- orthorhombic Pb2ZrTiO6 (space group Amm2, orthorhombic), neutral vacant oxygen site (Va_O) (next to 2 Zr), vs. pure elements, 30 atoms/cell: SevenNet-0+D3(BJ) (machine-learned potential) energy of formation 5.17 eV
- trigonal NbWSSe3 (space group P3m1, trigonal), neutral vacant selenium site (Va_Se) (site 2 of 3), vs. pure elements, 24 atoms/cell: rev-vdW-DF2 energy of formation 3.39 eV
- Ti5Nb (space group P6/mmm), neutral Nb-on-Ti antisite (14-fold site), 36-atom cell, Ti-rich: r2SCAN meta-GGA energy of formation 0.16 eV
- monoclinic Ni2PAs (space group C2/m, monoclinic), neutral arsenic on the phosphorus site (As_P), vs. pure elements, 32 atoms/cell: r2SCAN meta-GGA (remark: doubtful: it includes the strain energy of another functional's geometry) energy of formation 0.40 eV
- rhombohedral Li8PbO6 (space group R-3, rhombohedral), neutral vacant lithium site (Va_Li) (3-fold site), vs. pure elements, 30 atoms/cell: vdW-DF-cx energy of formation 4.35 eV
- monoclinic ThFe4Al8 (space group C2/m, monoclinic), neutral vacant aluminum site (Va_Al) (10-fold site), vs. pure elements, 26 atoms/cell: r2SCAN meta-GGA energy of formation 2.35 eV
- Cd5SeTe4 (space group Cm), neutral Cd vacancy (site 3 of 5), 30-atom cell, from the pure elements: DFT-LDA energy of formation 2.67 eV
- hexagonal BN (space group P-6m2, hexagonal), neutral vacant boron site (Va_B) (site 2 of 2), 36-atom host supercell, B-rich regime: rev-vdW-DF2 energy of formation 10.00 eV